Q: What does optB88-vdW//rev-vdW-DF2 give for the reaction RuCp(CO)2* → RuCp(CO)* + CO* on Ru(10-15) (remark: the same calculation in rev-vdW-DF2 missed its lab check)?
A: The activation barrier from the adsorbed reactant is 0.07 eV.

Q: What does optB88-vdW//rev-vdW-DF2 give for the reaction CHCHCO* → CCHCO* + H* on Rh(111) (remark: the same calculation in rev-vdW-DF2 missed its lab check)?
A: The activation barrier from the adsorbed reactant is 0.58 eV.

Q: What does RPBE//rev-vdW-DF2 give for the reaction SiBr3N(CH3)2* → N(CH3)2* + SiBr3* on Si-terminated hexagonal MoSi2(10-11) (remark: a lower path, on which other bonds change too, may exist; the reactant is unbound in this method, so this means little)?
A: The activation barrier from the adsorbed reactant is 1.68 eV.

Q: What does rev-vdW-DF2 give for CH3CH(CH3)OH* dissociation to CH3CH(CH3)O* + H* on F/Ir(111) with 11.6 F atoms/nm² (supercell area of 1.03 nm²) (remark: this method missed its lab check on clean surfaces' barriers)?
A: The activation barrier from the adsorbed reactant is 1.39 eV and the energy of the transition state less that on the clean surface, both relative to the gas is -0.74 eV.

Q: What does RPBE//rev-vdW-DF2 give for BOH* → OH* + B* on Mo(111)?
A: The activation barrier from the adsorbed reactant is 0.75 eV.

Q: What does rev-vdW-DF2 give for breakdown of Co(CH2CCH2)(CO) already adsorbed on cobalt (0001) into Co(CH2CCH2)* and CO* (remark: this method missed its lab check)?
A: The activation barrier from the adsorbed reactant is 0.49 eV.

Q: What does optB88-vdW//rev-vdW-DF2 give for HCOO* → HCO* + O* on W(110) (remark: the same calculation in rev-vdW-DF2 missed its lab check; the saddle has no imaginary mode on a rigid slab; the saddle is mainly another motion than the bond's breaking)?
A: The activation barrier from the adsorbed reactant is 0.17 eV.

Task: estimate the rev-vdW-DF2 result for the reaction Rh(CH3C(O)CHC(CH2)O)(CO)2* → Rh(CO)2* + CH3C(O)CHC(CH2)O* on Si-terminated MnP-type RhSi(011) (axes b < a < c) (remark: this method missed its lab check; only an estimate, as no saddle converged).
Answer: activation barrier from the adsorbed reactant 0.07 eV